Simulation summary

According to HSE06 at r2SCAN's lattice, O on F's site next to a vacancy of F in CaF2 (Fm-3m) (charge -1, C2v symmetry) has a ⟨d(O–Ca)⟩ over 4 Ca neighbors of the defect O of 2.217 Å.